Simulation summary

cubic H6Rb3Re (space group #225) / BLYP / magnetic moment 0.20 μ_B/atom
tetragonal La2NiO6Sn (space group #123), pressurized to 6 GPa / DFT-r2SCAN / magnetic moment 0.20 μ_B/atom
trigonal Cl6Cs2CuNi (space group #164) / DFT-HSE06 / magnetic moment 0.30 μ_B/atom
rhombohedral FHNiO (space group #160), parallel spin alignment / AM05 / magnetic moment 0.50 μ_B/atom
rhombohedral MnS6Ti3 (space group #148) / WC / magnetic moment 0.29 μ_B/atom
orthorhombic Co3HgZn2Zr3 (space group #38) / DFT-r2SCAN / magnetic moment 0.23 μ_B/atom
rhombohedral Bi2FeO6Pb (space group #146) / DFT-HSE06 / magnetic moment 0.20 μ_B/atom
orthorhombic CoMnNi14 (space group #38), -3.6% strain along [010], no Poisson relaxation / DFT-r2SCAN / magnetic moment 0.96 μ_B/atom
cubic F3InV (space group #221) / DFT-r2SCAN / magnetic moment 0.00 μ_B/atom
Ta3Co2Mo4 (space group P-3m1) / DFT-PBEsol / magnetic moment 0.35 μ_B/atom
AlB2-type plutonium diboride (space group #191), +2% strain applied along the [0001] axis / DFT-PBEsol (remark: not the ground state) / magnetic moment 1.29 μ_B/atom
cubic ordered MnRu2Sb0.25As0.75 (space group #221) / DFT-PBEsol / magnetic moment 0.99 μ_B/atom
GdNiO2 (space group P4/mmm), at 8 GPa / DFT-r2SCAN / magnetic moment 1.99 μ_B/atom
tetragonal Fe5Ga2Ge (space group #139), lattice fixed to that of Fe5Si2Ge / DFT-PBEsol / magnetic moment 0.43 μ_B/atom
rhombohedral Al2Co4CrNi (space group #166) / DFT-HSE06 / magnetic moment 1.32 μ_B/atom
cubic lead cobalt tungstate / DFT-HSE06 / magnetic moment 0.30 μ_B/atom